First-principles data

r2SCAN predicts that tetragonal MgSe$_{4}$SiTl$_{2}$ (I$\bar{4}$2m, No. 121) ((001)-plane biaxial strain: -1%) has a computed band gap of 1.0 eV.